First-principles data

HSE run on cubic Cs₂RbFeF₆ (110) surface in Fm3̄m, d_slab = 9.7 Å finished: mean NN distance = 2.237 angstrom, slab thickness d between the centres of the outermost atoms = 8.951 angstrom, smallest interatomic separation = 1.894 angstrom
r²SCAN run on orthorhombic CsRbTlSb (010) surface in Imm2, d_slab = 12.4 Å finished: ionisation energy = 1.90 eV
r²SCAN run on hexagonal Y₃Rh₂AgIn₃ in P6̄2m, Pb_In, x_Pb = 11.1% finished: DOS near EF (about ±0.4 eV) = 0.570 states/eV per atom
r²SCAN run on TiMoSiC3 in P3m1, Ge substituting for C (site 1 of 6), 1 in 18 finished: cell parameter a = 3.294 angstrom, c-axis lattice parameter = 15.97 angstrom, average distance from the impurity site to the 4 nearest atoms = 2.425 angstrom, relative change in volume per atom = 3.387 %
WC run on Rb3AsS4 in I-43m finished: hole eff. mass (directional harmonic avg.) = 1.899 m₀
rVV10 run on trigonal InSbSSe₂ in P3m1 finished: hole eff. mass (directional harmonic avg.) = 0.424 m₀, GH = 11.49 GPa, Hill Young's modulus EH = 31.28 GPa, c11 = 71.98 GPa, c12 = 40.49 GPa
HISS run on cubic FrTlCl₃ (110) surface in Fm3̄m, d_slab = 15.6 Å finished: computed smallest valence-to-conduction band gap at the same k-point = 2.703 eV
r²SCAN run on tetragonal vanadyl molybdate in P4/n, Br_O (2-fold site), 1-in-20 replacement (remark: doubtful: it includes the strain energy of another functional's geometry) finished: substitution energy E_sub = 2.84 eV
r²SCAN run on hexagonal TaWCo₄ in P6₃mc finished: DOS near EF (about ±0.4 eV) = 1.368 states/eV per atom
PBEsol+DMFT run on hexagonal La₃MnGaSe₇ in P6₃, Te_Se (site 2 of 3), 1-in-28 replacement (remark: not the ground state) finished: largest paramagnetic-state d-shell local moment at long times = 4.746 μ_B, largest equal-time local magnetic moment of any d shell = 4.773 μ_B
HSE06+D3(BJ) run on HfZr3S8 in P2/m, I substituting for S (site 2 of 4), 1 in 24 finished: computed largest gap near EF = 1.466 eV, computed E_gap (HOMO-LUMO) = 0.000 eV
GGA-PBEsol run on hexagonal YCoGa in P6̄2m finished: formation energy = -0.47 eV atom⁻¹
PBEsol+DMFT run on D019 Ti₃In (101̄0) surface in P6₃/mmc, d_slab = 5.1 Å finished: largest paramagnetic-state d-shell local moment at long times = 0.407 μ_B, largest equal-time local magnetic moment of any d shell = 1.750 μ_B, QP mass enhancement = 1.285
r²SCAN run on tetragonal zirconium monosulfide in P4/nmm, Ag_Zr, 1-in-16 replacement finished: substitution energy E_sub = 2.23 eV
MACE-MPA-0 (machine-learned potential) run on altaite (lead telluride), Ru_Pb, 1-in-16 replacement finished: substitution energy E_sub = 2.35 eV
HISS run on Fe₃PtNi₂, (110)-oriented film, ~7 Å thick, indexed on the ordered crystal's axes, outermost Fe replaced by W finished: computed band-gap energy = 0.00 eV